Computed values

Calculations on SiMe3(NHSiMe3) adsorbed on bare monoclinic HfO2(001) (coverage 0.95 per nm², intact) with r2SCAN+rVV10 (remark: not checked against measurements; the surface is metastable, as it has a lower form; at best metastable, as a reacted form is lower in r2SCAN+rVV10; a bond of the surface opens) yield an adsorption energy (negative if bound) of -1.58 eV.

With ωB97M-V//ωB97X-D3(BJ), we obtain for the gas-phase dissociation VCl3(OtBu)⁻ → VCl3 + OtBu⁻ (remark: not checked against measurements) a ΔE_diss(0 K) of 4.94 eV.

Calculations on a substitutional Sr impurity at the Zr site next to a substitutional C impurity at the O site in baddeleyite (ZrO2) (charge +1, spin 1/2, on the O site with 3 Zr at a mean 2.09 Å, about C1 symmetry, nucleus: O with 1 C at 1.35 Å, 2 Zr at 2.12 to 2.66 Å and 1 Sr at 2.34 Å, 1.35 Å from the atom with the most spin) with DD-PBE0 on HSE06 geometries (remark: this charge is never the stable one) yield a ¹⁷O A_iso of -12.3 MHz, a ¹⁷O anisotropic HFCC A_aniso (A∥ = A_iso + 2A_aniso) of -18.2 MHz, an oxygen-17 quadrupole coupling constant (QCC) of -7.49 MHz and a Voronoi spin population of the atom of 0.108 electrons.

With one-shot HSE06 on r2SCAN+rVV10 orbitals and geometries, we obtain for an isolated TiO2(100) slab of 8 cation layers cleaved from bulk anatase (I41/amd) (2×1 cell, with 2 × (O replaced by 2 Cl) on each face per 72 Å² cell) (remark: not checked against measurements; these methods wrongly put other TiO2 phases below rutile) an energy referenced to the bulk rutile-type (P42/mnm) phase and free HCl and H2O molecules at 0 K of -21.0 meV per cation and a relative energy of the corresponding bulk phase (bulk rutile, P42/mnm, taken as zero) of -90.5 meV per cation.

With PBEsol ΔSCF on r2SCAN+rVV10 geometries, we obtain for a surface Ir atom (bonded to 9 Ir, and to C of the adsorbate; 1.2 Å below the adsorbate-free surface's top heavy atom; one of 2 alike) beside intact adsorbed C2H2 on 0.25 ML O(fcc)/Ir(111)-(2×2) (coverage 0.98 per nm²) (remark: a bond of the surface opens) an Ir 4f7/2 core-level binding energy (CLBE, Fermi-level reference, aligned to one measured peak) of 60.44 eV and an Ir 4f7/2 binding energy shift relative to the substrate peak of -0.37 eV.

Calculations on Re on Mg's site in MgO in Fm-3m (net spin 1 μB at charge +4 and 2 μB at charge +3) with HISS (remark: an unsure charge correction; such values missed their lab check) yield a vertical photoluminescence energy for electron capture at charge +4 of 5.96 eV and a vertical optical ionization energy, hole to the valence band, initial charge state +4 of 1.85 eV.

Calculations on H2O2/F⁻ oxidation of the Si-H bond in the SiGe cluster model Si(GeH3)3-H, in water (3 further explicit waters, etchant at 1 mol/L, its parts already together, multistep oxidation) with LC-ωPBE-D3(BJ)/SMD//B3LYP-D4 (remark: this method missed its lab check) yield a ΔG‡ at 25 °C (maximum rise in G from the reactants or any prior minimum) of 157.9 kJ mol⁻¹ and a decadic logarithm of the Eyring–Polanyi rate per bond in s⁻¹ at 25 °C with the pre-formed etchant complex at 1 mol dm⁻³ of -14.9.

With PBEsol, we obtain for the band of the antisymmetric Si-O stretch of O bonded to Ru and two Si (one mode per cell) at the reacting site after the step O-Ru(C5H5)* + H2O → O-Ru(OH)* + CpH (earlier: RuCp2 binds at O-H and loses Cp as CpH) on α-cristobalite SiO2(101) with a single-silanol density of 4.9 nm⁻² (1.6 nm² cell) (remark: the product may have lower forms) an average interatomic distance in the bonds that stretch of 1.664 Å.

With r2SCAN, we obtain for a Ga atom (bonded to 6 O; 3.77 Å from the defect) at interstitial H (charge +1; as a hydroxyl; nearest metals Ga at 2.5 Å, Ga at 2.6 Å, Ga at 2.6 Å, Ga at 3.1 Å and Ga at 3.2 Å) in In-Ga-Zn oxide (amorphous, 1:4:1 metal atomic ratio) (remark: not checked against measurements; a learned potential made the glass; without the cell's charged background, about 0.2 eV higher per unit of positive charge; with the core hole its sign may differ) a ΔEB(Ga 1s, initial state) with respect to the pristine-film Ga average of 0.04 eV and a Ga 1s binding energy shift without final-state effects, relative to the same atom in the absence of the defect of 0.13 eV.

Calculations on a Ga atom (neighbours O at 1.87, 1.92, 1.96 and 2.00 Å; H at 1.70 Å; nearest metal In at 3.05 Å; 1.7 Å from the defect) at an O vacancy with one H 2.7 Å away (charge -1; as H on metal; the missing O was bonded to 1 In and 2 Ga; the metals nearest to the vacant site are Ga at 0.8 Å, In at 2.3 Å, Ga at 2.8 Å, Ga at 3.2 Å and Ga at 3.5 Å) in amorphous InGaO_x (In/Ga = 1/2) with LAK ΔSCF on r2SCAN geometries (remark: not checked against measurements; a learned potential made the glass; metals trap two of the electrons, and in HSE06 such forms are almost never as stable as charge +1; without the cell's charged background, about 0.2 eV higher per unit of positive charge) yield a XPS chemical shift ΔEb of the Ga 2p level relative to its mean in the defect-free film of -0.30 eV.

Calculations on Al on Sc's site next to N on O's site in cubic Sc2O3 in Ia-3 (charge 0, C1 symmetry) with PBEsol at r2SCAN's lattice yield a length of the defect's N-Al bond of 1.977 Å and an interatomic distance d_Al–O from the defect Al, averaged over 4 adjacent O atoms of 1.987 Å.

Calculations on an F atom (in C5HF6O2, which has no bond to the surface; bonded to C; one of 6 alike) of reacted hexafluoroacetylacetone (enol) (split into C5HF6O2 (with no bond to the surface) and H (on N)) on amorphous Si2N2O with 1.7 NH2, 3.4 OH and 3.4 NH per nm² (coverage 0.85 per nm²) with r2SCAN ΔSCF on r2SCAN+rVV10 geometries (remark: not checked against measurements; one small patch, and a learned potential made the glass; the surface is metastable, as it has a lower form; other products may be lower) yield a F 1s chemical shift relative to F bonded to C in gas-phase Hhfac, mean over 6 alike atoms of -1.97 eV, an initial-state part of the F 1s shift (relative to F bonded to C in gaseous Hhfac, a mean over 6 such atoms) of -1.24 eV and a final-state (screening) part of the F 1s shift (relative to F bonded to C in gaseous Hhfac, a mean over 6 such atoms) of -0.73 eV.

With rev-vdW-DF2, we obtain for the band of the Hf-O stretch of O bonded to C and Hf (mixed with the O-C stretch of CH3 bonded to O; 2 modes per cell) at the reacting site after the step Si-H* + Hf(OMe)4 → Si-Hf(OMe)3* + MeOH on H-passivated Si(100)-2×1 surface made up of H–Si–Si–H dimers (1.2 nm² cell) (remark: not checked against measurements; the product may have lower forms) an IR intensity per cell with the field normal to the surface of 2.4 km/mol.

Calculations on the reactant complex of the gas-phase silylation MoO2(acac)2 + SiHCl3 → MoO2(SiCl3)(acac) + Hacac (singlet; Hacac: acetylacetone (enol), acac: acetylacetonate) with ωB97M-V//ωB97X-D3(BJ) (remark: not checked against measurements) yield an enthalpy relative to the separated reactants at 298 K of -27.1 kJ mol⁻¹.

Calculations on an O atom (bonded to 1 Ga and 2 Zn; 3.47 Å from the defect) at interstitial H (charge -1; as H on metal; nearest metals Ga at 1.6 Å, Ga at 3.3 Å, Ga at 3.4 Å, Ga at 3.5 Å and Ga at 3.5 Å) in amorphous GaZnO_x (Ga/Zn = 2/1) with LAK on r2SCAN geometries (remark: such values missed their lab check; a learned potential made the glass; usually not the lowest form at this charge) yield a C_Q (e²qQ/h) of ¹⁷O of 4.91 MHz.

Calculations on cyclo[CH(CH2CH3)CH2CH2CH2CH2]_ads → cyclo[C(CH2CH3)CH2CH2CH2CH2]_ads + H_ads at the rhodium (100) surface with RPBE//rev-vdW-DF2 (remark: not checked against measurements) yield a reaction energy with each species adsorbed separately of 0.49 eV.

With LAK on r2SCAN geometries, we obtain for an O atom (bonded to 2 In and 1 Zn; 2.95 Å from the defect) at an O vacancy holding one H (charge +1; as H on metal; the missing O was bonded to 3 In; nearest metals In at 2.0 Å, In at 2.5 Å, In at 3.2 Å, In at 3.3 Å and Ga at 3.5 Å) in In-Ga-Zn oxide (amorphous, 3:2:1 metal atomic ratio) (remark: such values missed their lab check; a learned potential made the glass) a C_Q (e²qQ/h) of ¹⁷O of 3.93 MHz.

With ωB97M-V//ωB97X-D3(BJ), we obtain for gaseous La(OAc)3 (name: tris(acetato)lanthanum) a cation relaxation energy (E_rearranged − E_neutral geometry) of -1.05 eV.

With HSE06 ΔSCF on r2SCAN geometries, we obtain for a substitutional Zn impurity at the Cu site next to a substitutional Zn impurity at the Cu site in Cu2O in Pn-3m, cubic (charge 0, atom: Zn with 2 O at 1.96 Å and 1 Zn at 2.34 Å, part of the defect) (remark: such values missed their lab check, which had only other elements) a Zn 2p binding energy minus that of zinc substituting for copper in charge state +1 of -1.89 eV.

Calculations on Zn/Zr co-substituted wurtzite AlN with cation-site fractions of 8.33% Zn and 8.33% Zr ((0001) film at -1% biaxial strain, one quasi-random Al40Zn4Zr4N48 cell, uniform polarization reversal through the layered hexagonal structure) with HSE06 on r2SCAN+rVV10 geometries yield a calculated VBM–CBM gap (at the transition state) of 2.93 eV.

Calculations on Os on Al's site in wurtzite AlN in P63mc (net spin 2 μB at charge +3 and 1 μB at charge +2) with HSE06 (remark: such energies were too low in their lab check) yield a vertical photoluminescence energy for electron capture at charge +3 of 4.39 eV and a vertical optical ionization energy, hole to the valence band, initial charge state +3 of 1.20 eV.

Calculations on a Si-site vacancy next to a substitutional S impurity at the C site in 4H-SiC (on the hexagonal site of C and the quasi-cubic site of Si, net spin 1 μB at charge -1 and 0 μB at charge -2) with HISS + one-dimensional multiphonon theory with HSE06 coupling (remark: such values missed their lab check badly, and real capture can be far faster) yield an electron capture cross section by direct multiphonon emission at 300 K for the defect in charge state -1 of 4.2e-19 cm².

With r2SCAN+rVV10, we obtain for the reaction Cl* → Cl(g) (desorption of a radical) at a surface In atom on otherwise bare InP(110) (a neighbouring P bears nothing, 1.47 nm² cell) (remark: not checked against measurements) a ΔE_des of 2.53 eV.

With r2SCAN ΔSCF on r2SCAN+rVV10 geometries, we obtain for an O atom (bonded to C and Si, and to Cu of the surface) of intact adsorbed SiPh(OMe)3 on clean (111) surface of copper (coverage 0.67 per nm²) (remark: its lab check passed, but had no case like this) an O 1s core-level binding energy (CLBE, Fermi-level reference, aligned to one measured peak) of 532.82 eV.

Calculations on an O atom (of a hydroxyl; neighbours Ga at 2.00 Å (which has 6 O), In at 2.14 Å (6 O); H at 0.979 Å; 0.98 Å from the defect) at interstitial H (charge +1; as a hydroxyl; nearest metals Ga at 2.5 Å, In at 2.5 Å, Ga at 2.7 Å, In at 2.7 Å and Ga at 3.0 Å) in amorphous In-Ga oxide (In:Ga = 3:1) (1 eV broadening, energy scale calibrated to ZnO's measured peak) with r2SCAN with half a core hole (remark: such values missed their lab check; a learned potential made the glass; includes a lasting rearrangement of the glass) yield a photon energy at which the O K-edge absorption cross section first reaches 0.25 Mb of 532.98 eV, an O K-edge XAS intensity-weighted average energy (IWAE, 528–548 eV) of 539.94 eV and an energy of the sole O K-edge XANES peak of 540.4 eV.

With harmonic transition-state theory on rev-vdW-DF2, we obtain for the elementary step Al(C2H5)3F* + RuF4* → Al(C2H5)2F* + Ru(C2H5)F4* on Al/Ru-terminated RuAl(110) (remark: this method missed its lab check on barriers; a bond is so stretched that an adsorbate may be little more than its pieces; the barrier may be far too high, as the path may not begin at the reactant's lowest pose; the path's real top is probably higher; only an estimate, as no saddle converged; further bonds break past the saddle) a log10 of the forward rate coefficient in s⁻¹ per surface site at 200 °C, for unit coverages of the reactants of -6.0, a log10 of the forward rate coefficient in s⁻¹ per surface site at 300 °C, for unit coverages of the reactants of -2.5 and a log10 of the forward rate coefficient in s⁻¹ per surface site at 400 °C, for unit coverages of the reactants of -0.1.

Calculations on a substitutional Se impurity at the S site next to a substitutional C impurity at the S site in 2H-MoS2 (2H polytype, at the measured lattice, charge 0, C3v symmetry, local vibrational mode: the 3rd highest of 3, mostly of atoms other than the defect's C, 2-fold degenerate, in a phonon gap) with RPBE (remark: its lab check passed, but had no case like this) yield a vibrational frequency in the harmonic approximation of 243 cm^-1.

Calculations on an isolated [110] nanowire with a diameter of 0.77 nm, made of Al2Au in Fm-3m, cubic (11 atoms per repeat, as Al7Au4, 300 K, current along the wire) with PBEsol on rescaled r2SCAN geometries (remark: not checked against measurements) yield a ballistic conductance Gb of 4.63 G₀, an area-specific ballistic conductance G_bal/A of 0.769 ×10¹⁵ S/m², an area-normalized ballistic conductance relative to bulk of 1.07 and an electrical conductivity normalized to the bulk value for the same constant relaxation time of 0.975.

With r2SCAN+rVV10, we obtain for tetragonal (P42/nmc) Hf0.5Zr0.5O2 with La on 6.25% of the cation sites, compensating vacancies on 1.56% of the O sites and uncompensated vacancies on 1.56% of the O sites (stress-free, one quasi-random Hf15Zr15La2O62 cell) (remark: this method missed its lab check; the tetragonal cell is distorted, and is tetragonal only on average) a total energy relative to the ferroelectric orthorhombic phase (Pca21) of 12.3 meV per formula unit.

With ωB97M-V//ωB97X-D3(BJ), we obtain for the protolytic elimination of C2H6 from Al(C2H5)3 + CH3SH to form Al(C2H5)2(CH3S) in the gas phase an enthalpy change from reactants to products at 298 K of -120.5 kJ mol⁻¹, a ΔG_rxn (100 °C, 1 bar) of -115.9 kJ mol⁻¹, a ΔG_rxn (200 °C, 1 bar) of -114.4 kJ mol⁻¹, a ΔG_rxn (300 °C, 1 bar) of -112.7 kJ mol⁻¹ and a ΔG_rxn (400 °C, 1 bar) of -110.9 kJ mol⁻¹.

With r2SCAN+rVV10, we obtain for magnesium-doped ZrO2 in the polar Pca2_1 phase, Mg on 6.25% of cation sites with compensating V_O on 3.12% of O sites (clamped to the polar phase's (111) plane at +2% biaxial strain, in its own lowest orientation, one quasi-random Zr30Mg2O62 cell) (remark: the best-oriented polar phase is strongly distorted) an effective CN of Mg of 5.1, an average bond length lav of Mg of 2.072 Å, an effective CN of Zr of 6.4, an average bond length lav of Zr of 2.142 Å, an effective CN of O of 3.3 and an average bond length lav of O of 2.140 Å.

With rev-vdW-DF2, we obtain for an ordered monolayer of the carboxylic acid C7H5F9O2 (R-COOH → RCOO* + ½ H2, R = 1H,1H,2H,2H-perfluorohexyl) on (0001) face of bare cobalt (3.81 molecules per nm², 2 per cell) (remark: not checked against measurements) a SAM formation energy per molecule vs the unfunctionalized surface and gas-phase precursor (negative if exothermic) of -1.40 eV, a reaction energy per unit area relative to the uncoated surface and gas-phase molecules (negative = favorable) of -5.3 eV/nm² and a WF of the uncoated surface of 5.23 eV.